Calculated properties

compound	space group	case	method	remark	result
InTi3	Pmmn	(100)-oriented surface, 11.8 Å thick film	MS-PBEl	-	work function 4.2 eV
Al4AsSb3	I-42m	neutral As-on-Al antisite (site 2 of 2), 32-atom cell, from the pure elements	DFT-LDA	doubtful: it includes the strain energy of another functional's geometry	formation energy 1.5 eV
SmTl3	Pm-3m	(111)-oriented surface, 8.2 Å thick film	GGA-PBEsol	-	density of states within about 0.2 eV of the Fermi level 3.175 states/eV per atom; spin polarisation near the Fermi level 76.31 %; largest spin moment on one atom 5.796 μB
FeNb4Ta3	P4/mmm	neutral v(Fe) defect, 32 atoms per supercell	PBEsol+DMFT	-	largest lasting moment of a d shell in the paramagnet 0.798 μB; largest instantaneous moment of a d shell 1.997 μB
AsLa2P	R-3m	(11-20)-oriented surface, 6.4 Å thick film	r²SCAN	-	surface energy 1.4 J/m2
NbO5Ta	Cc	neutral v(Nb) defect, 28 atoms per supercell	HSE	-	mean outward shift of the defect site's first shell of neighbours -0.183 Å; largest shift of a host atom 0.906 Å
MgO2Zn	Pmc2_1	neutral v(Mg) defect (site 1 of 2), 32-atom cell, μi = μi(pure element)	GGA-PBEsol	-	formation energy 8.3 eV
MgV2P2O10	C2/m	Fe substituting for V, 1 in 6	BEEF-vdW	doubtful: it includes the strain energy of another functional's geometry	substitution energy 4.2 eV
As2BaNa4	R-3m	(10-11)-oriented surface, 12.8 Å thick film	GGA-PBEsol	-	electron affinity 1.4 eV
GeRh4TiZn2	P4/mmm	-	r2SCAN+D3(BJ)	-	density of states within about 0.4 eV of the Fermi level 0.308 states/eV per atom
AsCaPPd2	I4mm	Sn(As) defect, 1-in-9 replacement	AM05	-	density of states within about 0.4 eV of the Fermi level 0.408 states/eV per atom
CrGa2Sb2	Ibam	(010)-oriented surface, 11.7 Å thick film	TASK	doubtful	work function 4.3 eV
Ti6GaN	R-3	-	GGA-PBEsol	-	lowest optical phonon at the zone centre (negative if imaginary) 102.3 cm⁻¹
Cu2ScSi	Cmcm	Sn(Si) defect, 1-in-8 replacement	HSE	doubtful: it includes the strain energy of another functional's geometry	substitution energy 0.7 eV
Au5Sn	R32	Be(Au) defect (next to 10 Au and 2 Sn), 1-in-20 replacement	r²SCAN	doubtful: it includes the strain energy of another functional's geometry	substitution energy 0.4 eV
Ba2S4SeSi	Cm	-	MVS	-	electron effective mass 0.99 m_e
CaLu2O4	Cmcm	Ag substituting for Ca, 1 in 4	HSE	-	computed widest gap near the Fermi level 3.031 eV; computed gap between filled and empty levels 1.494 eV; net spin moment of the cell 1 μB; largest spin moment on one atom 0.408 μB
Ga4In4Se7Te	P1	Zn(In) defect (site 1 of 4), 1-in-8 replacement	HSE06+D3(BJ)	-	computed widest gap near the Fermi level 0.607 eV; computed gap between filled and empty levels 0.000 eV
cadmium stannate	C2/m	-	GGA-PBEsol	-	transverse speed of sound in a polycrystal 2.099 km/s; elastic Debye temperature 295.1 K
AuNb2Ru2	P4/mbm	Ni(Au) defect, 1-in-6 replacement	mBEEF	doubtful: it includes the strain energy of another functional's geometry	substitution energy 0.9 eV
AsIrSb	P2_1/c	(001)-oriented surface, 11.7 Å thick film	PET-MAD-S 1.6+D3(BJ) (machine-learned potential)	-	surface energy 1.5 J/m2
Al3GaSi2O10	Cm	-	r²SCAN	-	static dielectric constant 13
CuPtSn2Zn3	P6_3/mmc	neutral Zn(Sn) defect, 42-atom cell, μi = μi(pure element)	r²SCAN	doubtful	formation energy -0.2 eV
AuCu2Rh	P4/mmm	-	r2SCAN-L	-	density of states within about 0.2 eV of the Fermi level 1.020 states/eV per atom; mean Fermi velocity 2.973 10⁵ m/s